Simulation summary

B3LYP-D4/C-PCM run on the third transition state in the aqueous cleavage of the Ge-N bond of GeF3-NH2 (a cluster model of the oxidised surface of a nitride of Ge) by H3PO4, 3 further explicit waters, etchant at 1 mol/L, associative path; at this point: Ge-N breaks and 3 H transfers finished: germanium–nitrogen separation along the bond to the leaving group = 2.715 Å, imaginary frequency (absolute value) = 162 1/cm